DFT results

Formula  Symmetry  Case  Theory  Remark  Cell efficiency under the laser at 450 nm [%]  Open-circuit voltage under the laser at 450 nm [V]  Short-circuit current per watt under the laser at 450 nm [mA/W]  Fill factor under the laser at 450 nm [%]
TeS7  No. 14  light: 450, lifetime: 1, gap: HSE06, bands: semilocal, shift: -0.15  a photovoltaic cell's simulation (drift-diffusion from r2SCAN+rVV10 and HSE06, with an input set by hand)  with an input set by hand  47.5  1.80  337  78